Simulation summary

An atomically thin sheet of InGaSTe (R3m) (number of layers: 3) was studied in r2SCAN+D3(BJ), where its hole mass (harmonic mean over directions) equals 2.826 m_e.

Within TM, neutral interstitial Rb in rubidium indium molybdate (P-3m1) (36 atoms/cell) is found to have a calculated widest gap near the Fermi level of 4.205 eV and a calculated gap between filled and empty levels of 0.000 eV.

the ScNiGe (010) surface (Pnma) (6.1 Å thick film) was studied in PET-OMat-S (machine-learned potential), where its surface energy equals 1.62 J/m².

Within DFT (PBEsol), a neutral Se vacancy (site 3 of 3) in ordered HfSe1.5Te0.5 (P2/m) (24 atoms/cell) (remark: doubtful: the moment doesn't fit the electron count, so bands are partly filled on this k-mesh) is found to have a calculated gap between filled and empty levels of 0.000 eV.

Sb substituting for Te (5-fold site) in FeCr2Te4 (C2/m) (1 out of 16) was studied in DFT (PBEsol), where its density of states within about 0.4 eV of the Fermi level equals 0.667 states/eV per atom, its spin polarisation near the Fermi level equals 21.05 %, its net spin moment of the cell equals 23.9 μB and its largest spin moment on one atom equals 2.929 μB.

Ag6Cu (Fmmm) was studied in PET-OMat-S (machine-learned potential), where its volume equals 17.0 Å³ per atom.

Mg2GeSi2O8 (C2/m) was studied in MACE-MPA-0 (machine-learned potential), where its shear modulus (Hill average) equals 75.74 GPa, its Young's modulus (Hill average) equals 186.5 GPa, its Poisson's ratio (Hill average) equals 0.231, its longitudinal speed of sound in a polycrystal equals 7.779 km/s, its transverse speed of sound in a polycrystal equals 4.601 km/s and its elastic Debye temperature equals 684.3 K.

Within HSE06 hybrid DFT, neutral antisite Zn on the Ag sublattice (site 1 of 7) in AuAg14Zn (Amm2) (32 atoms/cell) is found to have a density of states within about 0.4 eV of the Fermi level of 0.226 states/eV per atom.

Within r2SCAN meta-GGA, NbCrPt14 (P-1) is found to have a density of states within about 0.4 eV of the Fermi level of 0.987 states/eV per atom, a spin polarisation near the Fermi level of 16.46 % and a largest spin moment on one atom of 3.055 μB.

Within r2SCAN+SOC, Y substituting for Ta in tantalum disilicide (P3_212) (1 out of 9) is found to have a density of states within about 0.4 eV of the Fermi level of 0.252 states/eV per atom.

Within r2SCAN meta-GGA, Fe2RhPd9 (P4/mmm) is found to have a density of states within about 0.4 eV of the Fermi level of 0.877 states/eV per atom, a spin polarisation near the Fermi level of -49.22 % and a largest spin moment on one atom of 3.593 μB.

Au substituting for Mg in magnesium sesquicarbide (Pnnm) (1 out of 12) was studied in r2SCAN meta-GGA, where its lattice constant a equals 5.315 Å, its lattice constant b equals 6.505 Å, its lattice constant c equals 3.646 Å, its mean distance from the doped site to its 5 nearest neighbours equals 2.387 Å and its change in volume per atom equals 1.042 %.

Within DFT (PBEsol), a (110)-oriented film of TiRuIrAl (thickness ≈ 11 Å) is found to have a calculated band gap of 0.00 eV.

Within DFT (PBEsol), ordered Cd0.5Hg0.5S (R3m) is found to have a volume of 25.2 Å³ per atom.

Within rVV10, Ga substituting for B (site 2 of 3) in KB3S5 (P1) (1 out of 12) (remark: doubtful: it includes the strain energy of another functional's geometry) is found to have a substitution energy of 0.12 eV.

Within DFT (PBEsol), Fe5Al2Si (Fmmm) is found to have a lattice constant a of 5.551 Å, a lattice constant b of 5.556 Å and a lattice constant c of 11.22 Å.